β-gallium oxide in C2/m, No. 12, Rh(Ga) defect, charge +2, spin 1, on the Ga site with 6 O at a mean 2.00 Å, about Cs symmetry, nucleus: Ga with 4 O at 1.81 to 1.91 Å, 3.41 Å from the atom with the most spin, mean of 2 alike by r2SCAN on HSE06 geometries -> quadrupole coupling eQVzz/h of ⁶⁹Ga 26.5 MHz, net spin on the atom (in its Voronoi cell) -0.001 electrons
GaN (gallium nitride), Au(Ga) defect, charge -1, spin 1/2, about C3v symmetry, nucleus: Ga with 4 N at 1.95 to 1.96 Å, 5.19 Å from the atom with the most spin by PBEsol on HSE06 geometries -> quadrupole coupling eQVzz/h of ⁶⁹Ga 4.31 MHz, net spin on the atom (in its Voronoi cell) 0.001 electrons